DFT results

## hydroxylated (101) face of α-cristobalite SiO₂ with 4.9 OH nm⁻² present as single silanols, band of the O-H stretch of OH bonded to Si (2 modes per cell) at the reacting site after the step O-MoOCl3* + H → O-MoOCl2* + HCl (earlier: MoOCl4 binds at O-H and loses Cl as HCl), A_cell = 1.6 nm²
r²SCAN+rVV10 results
remark: the product may have lower forms
average interatomic distance in the bonds that stretch: 0.964 Å
Cartesian interatomic force constant along the bond: 49.0 eV/Å²

## a-InGaZnO₄ (6.9 OH/nm²), band of the Ga-O stretch of OH bonded to Ga (the lower in wavenumber of 2 such; one mode per cell) at the reacting site before the step O-H* + SiMe3(NMe2) → O-SiMe3* + HNMe2, A_cell = 1.2 nm²
r²SCAN+rVV10 results
remark: one small patch, and a learned potential made the glass
average interatomic distance in the bonds that stretch: 1.824 Å
Cartesian interatomic force constant along the bond: 16.5 eV/Å²

## hydroxylated monoclinic HfO₂(1̄11) with terminal and bridging OH densities of 2.3 and 2.3 nm⁻² respectively, band of the Mo-O stretch of O bonded to Hf and Mo (one mode per cell) at the reacting site after the step O-MoO2Cl* + H2O → O-MoO2(OH)* + HCl (earlier: MoO2Cl2 binds at O-H and loses Cl as HCl), A_cell = 1.3 nm²
PBEsol results
remark: the product may have lower forms
average interatomic distance in the bonds that stretch: 1.786 Å

## bare Ir(111) surface, band of the antisymmetric N-C stretch of CH3 bonded to N (mixed with the rock of CH3 bonded to N; the higher in wavenumber of 2 such; one mode per cell) at the reacting site before the step SiMe3* → SiMe2* + Me* (earlier: SiMe3(NMe2) dissociates at its bond to NMe2), A_cell = 1.0 nm²
r²SCAN+rVV10 results
average interatomic distance in the bonds that stretch: 1.470 Å
Cartesian interatomic force constant along the bond: 17.5 eV/Å²
participation of the named motion in the band: 54 %

## bare Au(111), band of the symmetric N-C stretch of CH3 bonded to N (one mode per cell) at the reacting site after the step SiMe3(NMe2) → SiMe3* + NMe2*, 1.2 nm² cell
rev-vdW-DF2 results
remark: the real surface's full reconstruction is left out; the product may have lower forms
average interatomic distance in the bonds that stretch: 1.464 Å

## bare monoclinic ZrO2(-111), band of the Hf-O stretch of O bonded to Hf and two Zr (mixed with the skeletal bend at Zr bonded to seven O; one mode per cell) at the reacting site after the step HfCl4 → HfCl3* + Cl*, 1.3 nm² cell
rev-vdW-DF2 results
remark: the product may have lower forms
average interatomic distance in the bonds that stretch: 1.980 Å

## dimerized Si(100)-(2×1) slab with one Si–NH₂ and one Si–H bond per dimer (all Si–NH₂ on the same side of the row), band of the C-H stretch of CH2 bonded to C and N (the higher in wavenumber of 2 such; 3 modes per cell) at the reacting site after the step N-H* + Hf(NEtMe)4 → N-Hf(NEtMe)3* + HNEtMe, A_cell = 1.2 nm²
r²SCAN+rVV10 results
remark: the product may have lower forms
average interatomic distance in the bonds that stretch: 1.099 Å
Cartesian interatomic force constant along the bond: 28.0 eV/Å²

## bare Ru(0001), band of the Ru-C stretch of CH bonded to two C and Ru (mixed with the skeletal bend at CH bonded to two C and Ru; the lower in wavenumber of 2 such; 2 modes per cell) at the reacting site after the step RuCp2 → Ru(C5H5)* + C5H5*, 1.0 nm² cell
r²SCAN+rVV10 results
remark: the product may have lower forms
average interatomic distance in the bonds that stretch: 2.272 Å
Cartesian interatomic force constant along the bond: 3.6 eV/Å²
participation of the named motion in the band: 66 %

## NH₂/NH-terminated β-Si₃N₄(0001) (6.0 NH₂ nm⁻², 6.0 NH nm⁻²), band of the Si-C stretch of CH3 bonded to Si (mixed with the symmetric Si-N stretch of NH bonded to two Si; one mode per cell) at the reacting site after the step N-H* + SiMe3Cl → N-SiMe3* + HCl, A_cell = 1.5 nm²
rev-vdW-DF2 results
remark: the product may have lower forms
average interatomic distance in the bonds that stretch: 1.884 Å

## bare AlN(101̄0) surface with no adsorbates, band of the C-H stretch of CH3 bonded to N (the highest in wavenumber of 6 such; one mode per cell) at the reacting site after the step Hf(NMe2)4 → Hf(NMe2)3* + NMe2*, A_cell = 0.9 nm²
PBEsol results
remark: the product may have lower forms
average interatomic distance in the bonds that stretch: 1.094 Å

## H-covered GaN(0001), band of the Ga-H stretch of GaH bonded to three N (2 modes per cell) at the reacting site before the step H* + H* → H2(g) (at two neighbouring top atoms (Ga-H and Ga-H); with H on three top atoms in four), A_cell = 1.0 nm²
PBEsol results
average interatomic distance in the bonds that stretch: 1.554 Å

## hydroxylated α-Al2O3(0001), with 15.3 bridging OH per nm², band of the O-H stretch of hydrogen-bonded OH bonded to two Al and Ti (the higher in wavenumber of 2 such; one mode per cell) at the reacting site after the step O-SiMe3* + TiCl4 → O-TiCl3* + SiMe3Cl (earlier: SiMe3(NMe2) binds at O-H and loses NMe2 as HNMe2), 1.4 nm² cell
r²SCAN+rVV10 results
remark: the product may have lower forms
average interatomic distance in the bonds that stretch: 0.975 Å
Cartesian interatomic force constant along the bond: 42.1 eV/Å²
H···O H-bond distance: 1.90 Å

## bare Rh(111) surface, band of the symmetric C-H stretch of CH2 bonded to C and Rh (mixed with the antisymmetric C-H stretch of CH3 bonded to C; symmetric C-H stretch of CH3 bonded to C; one mode per cell) at the reacting site after the step ZnEt2 → ZnEt* + Et*, A_cell = 1.0 nm²
PBEsol results
remark: the product may have lower forms
average interatomic distance in the bonds that stretch: 1.105 Å

## bare Mo(110) surface, band of the antisymmetric C-H stretch of CH3 bonded to three Mo (the lower in wavenumber of 2 such; one mode per cell) at the reacting site after the step AlMe3 → AlMe2* + Me*, A_cell = 1.1 nm²
r²SCAN+rVV10 results
remark: the product may have lower forms
average interatomic distance in the bonds that stretch: 1.120 Å
Cartesian interatomic force constant along the bond: 23.9 eV/Å²